DFT results

We ran ωB97M-V/SMD//B3LYP-D4 on the second transition state in the aqueous cleavage of the Si-F bond of Si(OH)3-F by OH⁻ (2 further explicit waters, etchant at 1 mol/L, associative path; at this point: Si-F breaks) and found that its Si–F(leaving group) Wiberg bond index is 0.24, its IAO charge on the central Si atom is 1.90 e and its IAO atomic charge on the departing F atom is -0.66 e.